compound; space group; system; method; remark; computed band gap [eV]
SrRuTeO6; P312; biaxial ε_∥ = -1.5%, (0001) plane; HSE06; -; 1.87
Ga2TeS; P-3m1; ordered, space group P-3m1, 0% unlike pairs; B3PW91; -; 1.88
Al5As4Sb; I-4; -; vdW-DF2; -; 1.05
C8H6I4; P-1; -; EV93; -; 2.58
CFN; I4mm; P = 4 GPa; r²SCAN+D3(BJ); -; 6.42
Hf4SnS4Se6; P3m1; -; HSE06; -; 1.02
Sr2RuAlO6; Fm-3m; -; MS2; not the ground state; 0.34
TiOsPb; Cmcm; on the lattice of TiFePb; r2SCAN; -; 0.00
Zr4VN5; R-3m; -; optB88-vdW; -; 0.00
NbWPtCu; Pmm2; P = 16 GPa; SCAN+rVV10; -; 0.00
Ca2Au3P; R-3m; on the lattice of Ca2Rh3P; PBEsol+SOC; -; 0.00
C6H7IO3; P1; -; HSE06+D3; -; 5.35
BaSrCo2O6; P-6m2; -; AM05; -; 0.00
BiSb3S3; R-3m; -; HISS; -; 0.00
Ni6SiGe; R-3m; uniaxial strain ε = +0.5% along [0001]; PBEsol; -; 0.00
Zr2Ta3NbN2; P4mm; +1.6% (001) biaxial strain, out-of-plane dimension fixed; PBEsol; -; 0.00
Sr2MgH6; P-3m1; uniaxial strain ε = -1% along [11-20]; DD-PBE0; -; 4.13
L12 Fe3Pt; Pm-3m; +3% uniaxial strain along [110]; r2SCAN; -; 0.00
Mn2Ga5; P4/mbm; -; HSE06; -; 0.00
Co2CuAl3; P4/mmm; +0.75% biaxial strain in the (100) plane; PBEsol; -; 0.00
MgZn7S7Se; P3m1; -; HSE06; -; 2.96
Sn6Se5Te; P-3m1; on the lattice of Pb6Se5Te; rMS-RPBEl; -; 0.00
HfZrMo4O16; C2/m; +3% uniaxial strain along [100]; HSE06; -; 4.39
GdAuOSe; P4/nmm; -; PBEsol+U; -; 0.29
Na2AgTl3S6; C2/m; biaxial ε_∥ = +2.25%, (001) plane; sX-LDA; -; 0.69
CBr4 phase II; -; -; DD-RSH-CAM; -; 5.61
CsBe4As3; P4/mmm; -; LDA; -; 0.48
C9H5N; P-1; P = 1 GPa; HSE06+D3(BJ); -; 3.75
Mn4RhPt; F-43m; -; TM; not the ground state; 0.00
Au7Ag2In2; C2/m; uniaxial strain ε = +0.5% along [001]; PBEsol; -; 0.00
BaCaGeS4; P21/m; uniaxial strain ε = -3% along [100]; N12-SX; -; 3.67
Pt2Cu3; R-3m; keeping the Co2Cu3 lattice; PBEsol; -; 0.00